First-principles data

Crystal; Symmetry; System; Functional; Remark; Workfunction [eV]; observed
CoSi2; -; (132)-oriented surface, unreconstructed fluorite lattice, miscut from (111), terraces capped by a whole Si-Co-Si triple layer, second most favourable edge in PBEsol with chemical potentials halfway between their limits, 5-coordinate Si as the most undercoordinated atom, bulk stoichiometry preserved; RPBE on rescaled PBEsol geometries; not checked against measurements; 4.7; -
NiSi2; Fm-3m, No. 225; (111)-oriented surface, outer planes as cut: Si/Si/Ni/Si at depths of 0.0/1.6/2.4/3.1 Å; rev-vdW-DF2; not checked against measurements; 5.2; NiSi2 (Fm-3m): work function 5.03 eV